Compound & Space group & Method & Result \\
\hline
CrH2C4PO4 & Cmce & r2SCAN+rVV10 & shortest C–O bond length 1.15 Å; shortest H–P bond length 1.41 Å; shortest Cr–C bond length 1.86 Å \\
BPI3Br3 & Pnma & r2SCAN+rVV10 & shortest B–Br bond length 1.99 Å; shortest B–P bond length 2.01 Å; shortest P–I bond length 2.41 Å \\
Zr$_2$CuZn$_3$ & Pmm2 & r²SCAN & shortest Cu–Zn bond length 2.46 Å; shortest Zn–Zn distance 2.46 Å; shortest Zr–Cu bond length 2.87 Å; shortest Zr–Zn bond length 2.87 Å \\
Mg$_4$Pd$_3$Au$_2$ & C2/m & r²SCAN & shortest Mg–Pd bond length 2.67 Å; shortest Mg–Au bond length 2.76 Å \\
C16H28N10O10Zn & P-1 & r2SCAN+rVV10 & shortest O–H bond length 0.97 Å; shortest C–H bond length 1.08 Å; shortest C–O bond length 1.25 Å; shortest N–N distance 1.31 Å; shortest C–N bond length 1.32 Å; shortest Zn–O bond length 2.10 Å \\
LaSc$_5$Mg$_4$ & P4/mmm & r²SCAN & shortest Sc–Mg bond length 3.11 Å; shortest La–Sc bond length 3.50 Å \\
C$_{10}$H$_9$Mo$_2$N$_3$O$_8$ & P$\bar{1}$ & r2SCAN+rVV10 & shortest N–H bond length 1.03 Å; shortest C–H bond length 1.08 Å; shortest C–O bond length 1.25 Å; shortest N–N distance 1.33 Å; shortest C–N bond length 1.34 Å; shortest Mo–O bond length 1.70 Å \\
Hf$_4$FeZn & P4/mcc & r²SCAN & shortest Hf–Fe bond length 2.63 Å; shortest Zn–Zn distance 2.79 Å \\
CsPdP$_4$O$_{12}$ & P2$_1$ & r²SCAN & shortest P–O bond length 1.46 Å; shortest Pd–O bond length 2.00 Å; shortest Cs–O bond length 2.96 Å \\
Ti$_3$IrSe$_8$ & R$\bar{3}$m & r2SCAN+rVV10 & shortest Ir–Se bond length 2.52 Å; shortest Ti–Se bond length 2.54 Å \\
ZrTaB3 & Cmcm & r²SCAN & shortest B–B distance 1.83 Å; shortest Ta–B bond length 2.42 Å; shortest Zr–B bond length 2.51 Å \\
NbVSe$_4$ & P$\bar{6}$m2 & r2SCAN+rVV10 & shortest V–Se bond length 2.51 Å; shortest Nb–Se bond length 2.59 Å \\
TlGaSi$_3$O$_8$ & P$\bar{1}$ & r²SCAN & shortest Si–O bond length 1.60 Å; shortest Ga–O bond length 1.81 Å; shortest Tl–O bond length 2.87 Å \\
CsNp(PO$_4$)$_2$ & P$\bar{3}$ & r²SCAN & shortest P–O bond length 1.48 Å; shortest Np–O bond length 2.14 Å; shortest Cs–O bond length 3.22 Å \\
Cs₃Sr₂US₆ & No. 12 & r2SCAN+rVV10 & shortest U–S bond length 2.65 Å; shortest Sr–S bond length 2.99 Å; shortest Cs–S bond length 3.43 Å \\
Ag3MnCr8S16 & R3m & r²SCAN & shortest Mn–S bond length 2.36 Å; shortest Cr–S bond length 2.38 Å; shortest Ag–S bond length 2.44 Å \\